First-principles data

Task: estimate the PBEsol ΔSCF on r2SCAN+rVV10 geometries result for a C atom (in a molecule with no bond to the surface; bonded to 3 H and C; one of 6 alike) of intact adsorbed Mo(NtBu)2(NMe2)2 on α-cristobalite SiO2(101) surface with 2.4 OSi(CH3)3 and 2.4 OH groups per nm² (coverage 0.61 × 10¹⁴ cm⁻²) (remark: not checked against measurements; one of several forms of this termination).
Answer: core-level C 1s binding-energy shift (relative to C bonded to 3 H and C in gaseous Mo(NtBu)2(NMe2)2) -0.63 eV

Q: What does transition-state theory on r2SCAN+rVV10 give for the reaction C2H4(g) → C2H4* (addition to dangling bonds; one C atom bonds to the bare site) at a bare C atom on diamond (110) (H-terminated apart from the reacting site) (with an H-terminated C neighbour, 1.07 nm² supercell) (remark: this method missed its lab check on barriers)?
A: The log10 of the rate of crossing the barrier in s⁻¹ (from the gas at 1 Torr, per free site, 700 °C) is -0.1, the log10 of the rate of crossing the barrier in s⁻¹ (from the gas at 1 Torr, per free site, 900 °C) is 0.3 and the log10 of the rate of crossing the barrier in s⁻¹ (from the gas at 1 Torr, per free site, 1100 °C) is 0.6.